Computed values

- Sb8Se3S9 (space group P-1): G₀W₀@r2SCAN (with r2SCAN's spin-orbit coupling added) computed difference between the direct and fundamental band gaps (G0W0+SOC) 0.10 eV
- TlSe-type TlInSe2: G₀W₀@r2SCAN (with r2SCAN's spin-orbit coupling added) computed difference between the direct and fundamental band gaps (G0W0+SOC) 0.00 eV
- cubic CdTe: G₀W₀@r2SCAN (with r2SCAN's spin-orbit coupling added) computed difference between the direct and fundamental band gaps (G0W0+SOC) 0.00 eV
- Zn2SiTe4 (space group I-4): G₀W₀@r2SCAN (with r2SCAN's spin-orbit coupling added) computed difference between the direct and fundamental band gaps (G0W0+SOC) 0.15 eV
- double perovskite Ba2InNbO6: G₀W₀@r2SCAN (with r2SCAN's spin-orbit coupling added) computed difference between the direct and fundamental band gaps (G0W0+SOC) 0.06 eV
- cubic spinel ZnIn2O4: G₀W₀@r2SCAN (with r2SCAN's spin-orbit coupling added) computed difference between the direct and fundamental band gaps (G0W0+SOC) 0.04 eV
- Cd2TeSe (space group P-4m2): G₀W₀@r2SCAN (with r2SCAN's spin-orbit coupling added) computed difference between the direct and fundamental band gaps (G0W0+SOC) 0.00 eV
- K2GeTe4 (space group P21/c): G₀W₀@r2SCAN (with r2SCAN's spin-orbit coupling added) computed difference between the direct and fundamental band gaps (G0W0+SOC) 0.09 eV
- BaS3 (space group P-421m): G₀W₀@r2SCAN (with r2SCAN's spin-orbit coupling added) computed difference between the direct and fundamental band gaps (G0W0+SOC) 0.00 eV
- LiNbO3-type ZnSnO3 (space group R3c): G₀W₀@r2SCAN (with r2SCAN's spin-orbit coupling added) computed difference between the direct and fundamental band gaps (G0W0+SOC) 0.00 eV
- Ag3PSe4 (space group Pmn21): G₀W₀@r2SCAN (with r2SCAN's spin-orbit coupling added) computed difference between the direct and fundamental band gaps (G0W0+SOC) 0.19 eV
- Cd2ZnTe2Se (space group Cmc21): G₀W₀@r2SCAN (with r2SCAN's spin-orbit coupling added) computed difference between the direct and fundamental band gaps (G0W0+SOC) 0.00 eV
- AgZn2GaSe4 (space group I-42m): G₀W₀@r2SCAN (with r2SCAN's spin-orbit coupling added) computed difference between the direct and fundamental band gaps (G0W0+SOC) 0.00 eV
- TiSnO4 (space group P-421m): G₀W₀@r2SCAN (with r2SCAN's spin-orbit coupling added) computed difference between the direct and fundamental band gaps (G0W0+SOC) 0.00 eV